First-principles data

formula & space group & case & method & remark & result \\
\hline
monoclinic Ta2Hf3S2Se8 & Cm, monoclinic & - & rVV10 & doubtful: it relaxed to a cell whose proportions differ from the given one's by over 8% & density of states within about 0.4 eV of the Fermi energy 0.319 states/eV per atom \\
Pd3Ag2S & P4132 & neutral Ag-on-Pd antisite, 24-atom cell & MS-PBEl & - & density of states within about 0.4 eV of the Fermi energy 0.324 states/eV per atom \\
cubic Ru7Zr4Ge6 & Im-3m, cubic & neutral zirconium vacancy, calculated in a cell of 34 atoms & PBEsol & - & density of states within about 0.4 eV of the Fermi energy 0.687 states/eV per atom \\
Zr2AuAg & I4/mmm & Cd substituting for Au, 1 in 8 & HSE06 & - & density of states within about 0.4 eV of the Fermi energy 0.835 states/eV per atom \\
trigonal RuSc6Te2 & P31m, trigonal & hafnium substitutional on scandium (11-fold site), sublattice concentration 1/18 & rev-vdW-DF2 & - & density of states within about 0.4 eV of the Fermi energy 0.929 states/eV per atom \\
tetragonal In6Y & P4/nbm, tetragonal & - & HISS & - & density of states within about 0.4 eV of the Fermi energy 0.206 states/eV per atom \\
triclinic Sn4Rh2LaCa & P-1, triclinic & - & PBEsol & - & density of states within about 0.4 eV of the Fermi energy 0.422 states/eV per atom; Γ-point frequency of the computational cell's topmost phonon branch 190.2 1/cm; excess enthalpy over a mechanical mixture of Cmcm CaRhSn2 and Cmcm LaRhSn2 0.573 meV atom⁻¹ \\
rhombohedral Co8ZrSc3 & R3m, rhombohedral & - & r2SCAN & doubtful: the cells may be in different spin or electronic states, so their differences needn't come from the stated change & density of states within about 0.4 eV of the Fermi energy 1.246 states/eV per atom \\
GaAl2N2As & P1 & Cd substituting for Ga (site 1 of 2), 1 in 8 & r2SCAN & - & density of states within about 0.4 eV of the Fermi energy 0.055 states/eV per atom \\
Ge2Si5C5 & P3m1 & Sn substituting for Si (site 3 of 5), 1 in 20 & rMS-RPBEl & - & density of states within about 0.4 eV of the Fermi energy 0.112 states/eV per atom \\
2H-NbS2 & - & germanium substitutional on niobium, sublattice concentration 1/8 & mBEEF & doubtful: the cells may differ in a second way, such as a distortion that only some of them made, so their differences needn't come from the stated change & density of states within about 0.4 eV of the Fermi energy 0.547 states/eV per atom \\
C15 Co2Ti & - & indium substitutional on titanium, sublattice concentration 1/8 & LAK & - & density of states within about 0.4 eV of the Fermi energy 1.322 states/eV per atom \\
hexagonal Al5Ba3 & P63/mmc, hexagonal & - & MS-B86bl & - & density of states within about 0.4 eV of the Fermi energy 0.432 states/eV per atom \\
NiAs-type TiSe & P63/mmc, hexagonal & scandium substitutional on titanium, sublattice concentration 1/18 & r2SCAN & - & density of states within about 0.4 eV of the Fermi energy 0.691 states/eV per atom \\
trigonal Hf2Sc7 & P-31m, trigonal & yttrium substitutional on scandium (next to 2 Hf and 10 Sc), 14.3% Y doping & HSE06 & - & density of states within about 0.4 eV of the Fermi energy 1.103 states/eV per atom \\
AgGa6 & P4/mmm & neutral Ga vacancy (8-fold site), 28-atom cell & LDA & - & density of states within about 0.4 eV of the Fermi energy 0.388 states/eV per atom \\
trigonal Bi2AuZr6 & P31m, trigonal & neutral hydrogen interstitial, calculated in a cell of 27 atoms & r²SCAN+SOC & - & density of states within about 0.4 eV of the Fermi energy 0.620 states/eV per atom \\
hexagonal WNb4C2N3 & P-6m2, hexagonal & hafnium substitutional on tungsten, sublattice concentration 1/4 & SCAN+rVV10 & - & density of states within about 0.4 eV of the Fermi energy 0.347 states/eV per atom \\
Mg14YSn & Amm2 & neutral C interstitial, 32-atom cell & rSCAN & - & density of states within about 0.4 eV of the Fermi energy 0.392 states/eV per atom \\
hexagonal Ni3Mo & P63/mmc, hexagonal & neutral molybdenum-on-nickel antisite, calculated in a cell of 24 atoms & HSE06 & - & density of states within about 0.4 eV of the Fermi energy 0.529 states/eV per atom \\
tetragonal In3CuPd12 & P4/mmm, tetragonal & cadmium substitutional on indium (site 1 of 2), sublattice concentration 1/6 & r²SCAN-L & - & density of states within about 0.4 eV of the Fermi energy 0.815 states/eV per atom \\
tetragonal Pt3Rh & I4/mmm, tetragonal & iron substitutional on rhodium, sublattice concentration 1/8 & PBEsol & - & density of states within about 0.4 eV of the Fermi energy 1.480 states/eV per atom; DOS spin polarization near E_F 2.21 %; total spin moment m_s of the cell 5.21 μB; largest atomic spin magnetic moment 3.205 μB \\
rhombohedral Ga5Zn3 & R-3m, rhombohedral & - & PBEsol & - & density of states within about 0.4 eV of the Fermi energy 0.354 states/eV per atom \\
monoclinic Si7C & Cm, monoclinic & phosphorus substitutional on carbon (site 2 of 2), sublattice concentration 1/4 & GFN1-xTB (tight binding) & - & density of states within about 0.4 eV of the Fermi energy 0.203 states/eV per atom \\
cubic InAgNi4 & F-43m, cubic & gold substitutional on silver, sublattice concentration 1/4 & AM05 & not the ground state; doubtful & density of states within about 0.4 eV of the Fermi energy 1.090 states/eV per atom \\
rhombohedral Sc8C4N & R-3m, rhombohedral & oxygen substitutional on nitrogen, sublattice concentration 1/4 & r²SCAN+D3(BJ)-ATM & doubtful: the average over energy may be far from the value at the Fermi level itself, and can even change the other way & density of states within about 0.4 eV of the Fermi energy 0.501 states/eV per atom \\
monoclinic SnLa4AsS2 & P2/m, monoclinic & neutral lanthanum vacancy (next to 1 As, 3 S and 2 Sn), calculated in a cell of 32 atoms & PBEsol & - & density of states within about 0.4 eV of the Fermi energy 0.467 states/eV per atom \\
Pd8Cu3 & C2/m & Co substituting for Cu (next to 1 Cu and 11 Pd), 1 in 9 & MS-PBEl & - & density of states within about 0.4 eV of the Fermi energy 1.080 states/eV per atom; DOS spin polarization near E_F -11.91 %; total spin moment m_s of the cell 6.72 μB; largest atomic spin magnetic moment 2.329 μB \\
hexagonal AlCu3Ti2 & P63/mmc, hexagonal & - & SOGGA & - & density of states within about 0.4 eV of the Fermi energy 0.907 states/eV per atom; DOS spin polarization near E_F 20.28 %; largest atomic spin magnetic moment 0.889 μB \\
orthorhombic GaTa5Si2 & Fmmm, orthorhombic & zinc substitutional on gallium, sublattice concentration 1/4 & r²SCAN+SOC & - & density of states within about 0.4 eV of the Fermi energy 0.256 states/eV per atom \\
hexagonal ZnScGe & P63/mmc, hexagonal & - & r2SCAN & - & density of states within about 0.4 eV of the Fermi energy 0.210 states/eV per atom \\
Sn4Si4C3Ge5 & P1 & Ga substituting for Si (site 1 of 4), 1 in 8 & PBEsol & doubtful: it relaxed to a cell whose proportions differ from the given one's by over 8% & density of states within about 0.4 eV of the Fermi energy 0.110 states/eV per atom \\